{"compound": "4H-SiC", "space_group": "P63mc", "system": "Ni on Si's site, 4H polytype, charge 0, spin 1, on the hexagonal site of Si, about Cs symmetry, nucleus: C with 4 Si at 1.88 to 1.89 Å, 4.74 Å from the atom with the most spin, mean of 2 alike", "method": "PBEsol on HSE06 geometries", "isotropic ¹³C hyperfine coupling a [MHz]": 5.01, "axial ¹³C hyperfine coupling b (A∥ = a + 2b) [MHz]": 1.35, "net spin on the atom (in its Voronoi cell) [electrons]": 0.024}
{"compound": "C", "space_group": "Fd-3m", "system": "Cu on C's site, charge +1, spin 1, about C3v symmetry, nucleus: C with 3 C at 1.50 Å and 1 Cu at 1.82 Å, 1.82 Å from the atom with the most spin", "method": "r2SCAN on HSE06 geometries", "remark": "in a test radical the isotropic part was over 25% off the all-electron value", "isotropic ¹³C hyperfine coupling a [MHz]": -2.03, "axial ¹³C hyperfine coupling b (A∥ = a + 2b) [MHz]": -1.27}